r²SCAN+rVV10 predicts that Sc5B8Bi2 in P-6m2 has a formation energy of -0.77 eV atom⁻¹.
r2SCAN predicts that copper zinc hafnium telluride (Cu2ZnHfTe4) in I-4, no. 82 has a formation energy of -0.41 eV atom⁻¹.
r2SCAN gives a (100)-oriented surface of Pd-Pb-Bi compound Pd3Pb3Bi4 in P4/m, no. 83 a surface energy σ of 0.54 J/m2.
r²SCAN+rVV10 predicts that potassium tin oxide (K2Sn2O3) in Pmmn, no. 59 has a shear modulus of 22 GPa and an elastic modulus of 54 GPa.